First-principles data

| formula | system | theory | remark | result |
|---|---|---|---|---|
| aqueous reaction Ge(OH)3-NHGe(OH)3 + F⁻ (Ge–N cleavage, cluster model of an oxidized Ge nitride surface) | 3 added explicit waters, c(etchant) = 1 mol/L, along the associative path | PBE0-D3(BJ)/SMD//B3LYP-D4 | this method missed its lab check; the change with temperature is unreliable | log10 of the pseudo-first-order Eyring rate constant per bond in s⁻¹ at 80 °C and 1 mol/L etchant 4.2 |
| aqueous-phase peracetic acid oxidation of the Ge-Si bond in a GeH(GeH3)2-SiH3 cluster representing SiGe | +3 explicit H2O, 1 M etchant, 1-step oxidation | LC-ωPBE-D3(BJ)/SMD//B3LYP-D4 | this method missed its lab check; the change with temperature is unreliable; ωB97M-V's barriers for Ge and SiGe are far above those from measured etch rates | log10 of the pseudo-first-order Eyring rate constant per bond in s⁻¹ at 80 °C and 1 mol/L etchant -7.4 |
| Si–O bond scission in Si(OSiH3)(OH)2-OSiH3, a molecular model of SiO2, via acidic hydrolysis with H3O⁺ in water | 3 added explicit waters, c(etchant) = 1 mol/L, along the associative path | LC-ωPBE-D3(BJ)/SMD//B3LYP-D4 | this method missed its lab check; the change with temperature is unreliable; probably too high, as the hydronium must stay beside the bond | log10 of the pseudo-first-order Eyring rate constant per bond in s⁻¹ at 80 °C and 1 mol/L etchant -1.7; log10 of the pseudo-first-order Eyring rate constant per bond in s⁻¹ at 160 °C and 1 mol/L etchant -1.0 |
| aqueous hydrolysis of the Si-N bond of SiF3-N(SiH3)2 (Si3N4 cluster model) assisted by F⁻ | 3 added explicit waters, c(etchant) = 1 mol/L, along the associative path | ωB97M-V/C-PCM//B3LYP-D4 | this method missed its lab check; the change with temperature is unreliable; ωB97M-V's Si-N barriers are far below those from measured etch rates | log10 of the pseudo-first-order Eyring rate constant per bond in s⁻¹ at 80 °C and 1 mol/L etchant 3.4 |
| oxidation of the Si–H bond in the silicon cluster model SiH2(SiH3)–H by aqueous H2O2 | +3 explicit H2O, 1 M etchant, 1-step oxidation | PBE0-D3(BJ)/SMD//B3LYP-D4 | this method missed its lab check; the change with temperature is unreliable | log10 of the pseudo-first-order Eyring rate constant per bond in s⁻¹ at 80 °C and 1 mol/L etchant -8.0 |
| aqueous cleavage of the Zn-O bond of Zn(OH)(H2O)2-OSn(OH)3 (a cluster model of an oxide of In, Ga, Zn or Sn, such as IGZO or ITO) by water | hydrolytic cleavage in neat water with 3 additional explicit waters | r²SCAN-D4/SMD//B3LYP-D4 | this method missed its lab check; the change with temperature is unreliable; the metal has fewer neighbors than in many solids, so may react far more easily than its film; the metal may hold too few waters; ωB97M-V's barriers on metals are below measured ones; forms with a further bridge, which can be much lower, were left out | lg(k/s⁻¹) per bond from Eyring theory in pure H2O at 80 °C 9.2; lg(k/s⁻¹) per bond from Eyring theory in pure H2O at 160 °C 9.9 |
| Ge-H bond breaking on germanium with H2O as the attacking species (Ge(GeH3)2F-H cluster, aq.) | 3 additional explicit water molecules, pure water, associative mechanism | LC-ωPBE-D3(BJ)/SMD//B3LYP-D4 | this method missed its lab check; the change with temperature is unreliable; ωB97M-V's barriers for Ge and SiGe are far above those from measured etch rates | lg(k/s⁻¹) per bond from Eyring theory in pure H2O at 80 °C -9.1; lg(k/s⁻¹) per bond from Eyring theory in pure H2O at 160 °C -6.6 |
| the aqueous cleavage of the Si-O bond of Si(CH3)3-OSi(OH)3 (a cluster model of a silylated oxide or low-k film) by F⁻ | 3 further explicit waters, etchant at 1 mol/L, associative path | ωB97M-V/C-PCM//B3LYP-D4 | this method missed its lab check; the change with temperature is unreliable | log10 of the pseudo-first-order Eyring rate constant per bond in s⁻¹ at 80 °C and 1 mol/L etchant -1.9 |
| aqueous-phase reaction of HF2⁻ with GeH(GeH3)(OH)-GeH3 (Ge cluster model) that breaks the Ge-Ge bond | with 3 extra water molecules treated explicitly, 1 mol L⁻¹ etchant, direct pathway involving no adduct | PBE0-D3(BJ)/SMD//B3LYP-D4 | this method missed its lab check; the change with temperature is unreliable; ωB97M-V's barriers for Ge and SiGe are far above those from measured etch rates | log10 of the pseudo-first-order Eyring rate constant per bond in s⁻¹ at 80 °C and 1 mol/L etchant -7.1 |
| the aqueous cleavage of the Si-Cl bond of SiH3-Cl by OH⁻ | 3 further explicit waters, etchant at 1 mol/L, direct path with no adduct | PBE0-D3(BJ)/SMD//B3LYP-D4 | this method missed its lab check; the change with temperature is unreliable; rough, as its top isn't a saddle | log10 of the pseudo-first-order Eyring rate constant per bond in s⁻¹ at 80 °C and 1 mol/L etchant 6.9 |
| aqueous-phase HOCl oxidation of the Si(OH)3-SiH3 cluster model of Si at its Si-Si bond | +3 explicit H2O, 1 M etchant, 1-step oxidation | r²SCAN-D4/SMD//B3LYP-D4 | this method missed its lab check; the change with temperature is unreliable | log10 of the pseudo-first-order Eyring rate constant per bond in s⁻¹ at 80 °C and 1 mol/L etchant 2.6 |
| aqueous cleavage of the Si-H bond of Si(SiH3)3-H (a cluster model of silicon) by HF with acetic acid | explicit solvation by 3 extra waters, 1 molar etchant in preassociated form, direct channel, not via an adduct | LC-ωPBE-D3(BJ)/SMD//B3LYP-D4 | this method missed its lab check; the change with temperature is unreliable | log₁₀(k_TST/s⁻¹) per bond (80 °C, [preassociated etchant] = 1 M) -2.2 |
| Si–N bond cleavage in Si(NH2)3-NH2 (a silicon nitride cluster model) by HF2⁻ with NH4⁺ in aqueous solution | explicit solvation by 3 extra waters, 1 molar etchant in preassociated form, associative channel | r²SCAN-D4/SMD//B3LYP-D4 | this method missed its lab check; the change with temperature is unreliable; ωB97M-V's Si-N barriers are far below those from measured etch rates | log₁₀(k_TST/s⁻¹) per bond (80 °C, [preassociated etchant] = 1 M) 8.7 |
| SiF3–CH3 + OH⁻(aq) (Si–C cleavage, low-k SiCOH cluster model) | 1 further explicit water, etchant at 1 mol/L, associative path | PBE0-D3(BJ)/SMD//B3LYP-D4 | this method missed its lab check; the change with temperature is unreliable; with so few waters the separated reactants lie too high, so the etchant seems too reactive | log10 of the pseudo-first-order Eyring rate constant per bond in s⁻¹ at 80 °C and 1 mol/L etchant -8.2 |
| In–P bond oxidation in In(OH)2(H2O)-PH2 (InP model cluster) by aqueous HO2⁻ | microsolvated by 3 additional H2O, c(etchant) = 1 mol/L, oxidation in multiple steps | r²SCAN-D4/SMD//B3LYP-D4 | this method missed its lab check; the change with temperature is unreliable; B3LYP-D4 and ωB97M-V disagree, so the saddle may be misplaced; the metal has fewer neighbors than in many solids, so may react far more easily than its film; the metal may hold too few waters; ωB97M-V's barriers on metals are below measured ones | log10 of the pseudo-first-order Eyring rate constant per bond in s⁻¹ at 80 °C and 1 mol/L etchant 3.7 |
| HF2⁻ attack on a Ge(SiH3)(OH)2-SiH3 cluster representing SiGe with Ge–Si bond rupture in aqueous medium | with 4 extra water molecules treated explicitly, 1 mol L⁻¹ etchant, direct pathway involving no adduct | r²SCAN-D4/SMD//B3LYP-D4 | this method missed its lab check; the change with temperature is unreliable; ωB97M-V's barriers for Ge and SiGe are far above those from measured etch rates | log10 of the pseudo-first-order Eyring rate constant per bond in s⁻¹ at 80 °C and 1 mol/L etchant -7.3 |